Computed values

Compound, Case, Theory, Remark, ¹⁷O QCC (C_Q) [MHz], Asymmetry parameter of the nuclear quadrupole interaction
amorphous InGaZnO4 (a-InGaZnO4), "O atom (bonded to 1 In and 3 Zn; 3.33 Å from the defect) at an O vacancy (charge 0; the missing O was bonded to 1 In and 3 Zn; nearest metals Zn at 1.6 Å, In at 1.7 Å, Zn at 1.8 Å, Zn at 2.8 Å and Zn at 3.3 Å)", r2SCAN, "such values missed their lab check; a learned potential made the glass; includes a lasting rearrangement of the glass; the sign means little, as η is near 1", -2.37, 0.98